According to DD-r2SCANH with spin-orbit coupling, BiGaO3 [Cm] has an offset of the lowest direct gap above the band gap computed with DD-r²SCANH of 0.74 eV.

At the r2SCAN+rVV10, for the best-conducting or the mean polarisation level, Ti4Ge2N7 [R-3m] shows a first plasmon energy E_p (best-conducting or mean polarisation) of 1.87 eV.

At the r2SCAN+rVV10 level, BiTh2Te3 [P-4m2] shows a magnetization M of 0.00 μB/atom.

According to r²SCAN, NaY2Mg2AsS4 [C2/m] has a V/N of 21.2 Å^3/atom.

At the r2SCAN+rVV10 level, BiSb2As [Pmn2_1] shows a magnetization M of 0.00 μB/atom.

At the r²SCAN level, Pt3H2 [R-3c] shows a density ρ of 18.10 g/cm3, an atomization energy per atom of 4.20 eV per atom and a Fermi-level density of states of 0.46 per eV per atom.

According to r2SCAN, from the Fermi surface, Sm3Pd8Sb4 [Fm-3m] has an average plasma frequency of 2.28 eV.

According to r2SCAN+U, MgTiTeO6 [P312] has a calculated energy gap of 3.00 eV.

At the HSE06+D3 level, (As2)(As4S4) [P-4m2] shows a calculated energy gap of 2.06 eV.

At the HSE06, on the structure from r2SCAN+rVV10 level, Tl2SrTiS4 [P21212] shows an optical dielectric constant ε_∞ calculated with HSE06 of 6.20.

According to r2SCAN+rVV10, a (100)-oriented surface of Ag2CdSiTe2Se2 [C2] has an ionization potential (IP) of 5.00 eV.

According to r2SCAN+rVV10, a (113)-oriented surface of TlYTe4 [P4/nmm] (remark: perhaps lowered by a distortion) has a surface energy per unit area of 0.39 J m-2.

At the r²SCAN level, Na4AgAu [I422] shows a density ρ of 4.29 g/cm3, an energy relative to the most stable decomposition products of 11 meV/atom, an atomization energy per atom of 1.92 eV per atom and a Fermi-level density of states of 0.31 per eV per atom.

According to Meep, on r2SCAN+rVV10, Hg2Zn3Se3 [Pmm2] (gap: HSE06) has a mask-induced best-focus difference between two pitches of 5.9 nm and a contrast of the reticle's dense line/space pattern of 95.3 %.

According to r2SCAN+rVV10, PbSn2S5 [Pnma] has a formation energy per atom of -0.53 eV per atom.

At the HSE06 level, CaSnSe2 [I4_1/amd] shows a calculated energy gap of 0.97 eV.